First-principles data

Q: What does PBE give for trigonal MgZnO2 (P3m1, trigonal) (ε_biax = +3% in the (0001) plane, all other strains zero)?
A: The electron band mass is 0.24 m₀.

Task: estimate the LDA result for orthorhombic SnGe2N4 (Imma, orthorhombic) (ε_biax = +2% in the (001) plane, all other strains zero).
Answer: electron band mass 0.12 m₀

Task: estimate the mBJ result for bridgmanite (MgSiO3) (Pnma) (+1.5% uniaxial strain along [100], other dimensions held).
Answer: electron band mass 0.50 m₀

Task: estimate the RPBE result for trigonal MgMn2Te3 (P-3m1, trigonal) (remark: doubtful: the gap is so narrow that the bands may be inverted).
Answer: electron band mass 0.65 m₀

Task: estimate the PBEsol result for GaInAl2N4 (P4/mmm) (at 4 GPa).
Answer: electron band mass 0.27 m₀

Q: What does PBEsol give for orthorhombic Pb2ScTaO6 (Pmm2, orthorhombic)?
A: The electron band mass is 0.32 m₀.

Q: What does PBE give for rhombohedral GeSnBr2I2 (R3m, rhombohedral) (-1.2% [1-100] uniaxial strain)?
A: The electron band mass is 0.36 m₀.

Task: estimate the PBEsol result for K2NiF4-type Sr2MnO4 (+2% [110] uniaxial strain) (remark: doubtful).
Answer: electron band mass 0.38 m₀

Q: What does rev-vdW-DF2 give for orthorhombic Sr2BiTaO6 (Pmm2, orthorhombic) (remark: doubtful)?
A: The electron band mass is 2.95 m₀.

Task: estimate the PBE result for TlCu7O4 (P2/m).
Answer: electron band mass 0.20 m₀

Task: estimate the LDA result for Ge5Si9 (R3m) (-0.75% uniaxial strain along [0001]).
Answer: electron band mass 0.26 m₀

Task: estimate the PBEsol result for tetragonal SrPbZr2O6 (I-42m, tetragonal) (+3% [100] uniaxial strain).
Answer: electron band mass 0.46 m₀

Q: What does WC give for tetragonal PbZrO3 (I4/mcm, tetragonal)?
A: The electron band mass is 0.30 m₀.

Q: What does PW91 give for tetragonal HfGeSi2O8 (I-4m2, tetragonal)?
A: The electron band mass is 0.38 m₀.

Task: estimate the PBEsol result for ilmenite-type MnNiO3.
Answer: electron band mass 2.78 m₀

Task: estimate the LDA result for Na2As2SnS6 (P-3).
Answer: electron band mass 0.37 m₀